DFT results

compound, system, theory, remark, initial-state In 1s core-level shift (CLS) from the mean In binding energy in the defect-free film [eV], "ΔEB(In 1s, initial state) with respect to the same site in the defect-free cell [eV]"
amorphous ternary oxide containing indium and zinc in a mole ratio of 2 to 1, "In atom (bonded to 5 O; to 4 O without the defect; 2.87 Å from the defect) at interstitial H (charge +1; as a hydroxyl; nearest metals In at 2.6 Å, In at 2.7 Å, In at 2.8 Å, In at 2.9 Å and In at 3.0 Å)", r²SCAN, "not checked against measurements; a learned potential made the glass; without the cell's charged background, about 0.2 eV higher per unit of positive charge; with the core hole its sign may differ", 0.32, 0.03
amorphous In-Ga-Zn oxide (In:Ga:Zn = 3:2:1), "In atom (bonded to 5 O; 3.90 Å from the defect) at an O vacancy holding two H (charge +2; as one H on metal and a hydroxyl; the missing O was bonded to 3 In and 1 Ga; nearest metals In at 2.1 Å, In at 2.2 Å, Ga at 2.4 Å, In at 2.4 Å and Ga at 3.7 Å)", r²SCAN, "not checked against measurements; a learned potential made the glass; without the cell's charged background, about 0.2 eV higher per unit of positive charge; with the core hole its sign may differ", -0.23, 0.01
amorphous In-Zn oxide (In:Zn = 5:1), "In atom (neighbours O at 2.04, 2.10, 2.12, 2.13 and 2.15 Å; nearest metal In at 3.19 Å; 2.6 Å from the defect) at interstitial H (charge +1; as a hydroxyl; nearest metals In at 2.6 Å, In at 2.8 Å, In at 2.9 Å, In at 2.9 Å and In at 3.1 Å)", r²SCAN, "not checked against measurements; a learned potential made the glass; without the cell's charged background, about 0.2 eV higher per unit of positive charge; with the core hole its sign may differ", -0.05, 0.45